According to r2SCAN meta-GGA, a Zn atom (bonded to 4 O; 3.17 Å from the defect) at an O vacancy (charge +2; the missing O was bonded to 2 Ga and 1 Zn; nearest metals Ga at 1.9 Å, Ga at 2.0 Å, Zn at 2.7 Å, Zn at 2.8 Å and Zn at 3.2 Å) in a-InGaZnO4 (cooling rate 3 K/ps) (remark: not checked against measurements; a learned potential made the glass; without the cell's charged background, about 0.2 eV higher per unit of positive charge; with the core hole its sign may differ) has an initial-state chemical shift of the Zn 1s binding energy from its mean in the defect-free film of 0.04 eV and an initial-state contribution to the Zn 1s binding energy shift, referenced to the same atom with no defect present of 0.05 eV. According to transition-state theory on HSE06-D3(BJ)//r²SCAN+rVV10, RuO4 adsorbed on a full inhibitor layer of HCOOH (bound by HCOOH + OH* → CHO2* + H2O; 1.4 per nm²), less one molecule per cell, on methylated a-SiO2 (SiOCH model) with 2.8 Si-CH3 and 1.4 OH per nm² (1.45 nm² supercell, gas pressure 10 Pa) (remark: not checked against measurements; one patch of a glass that a learned potential made; the slab may have a lower form; with estimated vibrations) has a log10(θ) at adsorption-desorption equilibrium for the intact molecule, 250 °C, reactions ignored of -6.1.